PBEsol ΔSCF on r2SCAN+rVV10 geometries run on bare monoclinic HfO2(-111), surface Hf atom (bonded to 6 O, and to C of the adsorbate; 0.9 Å below the adsorbate-free surface's top heavy atom) beside intact adsorbed ZnEt2, coverage 0.76 per nm² (remark: its lab check passed, but had no case like this; its calibration, in a metal, may not carry over; less sure for a transition metal in a compound) finished: EB(Hf 4f7/2) (adsorbate-free surface E_vac = 0, calibrated to one experimental line) = 21.25 eV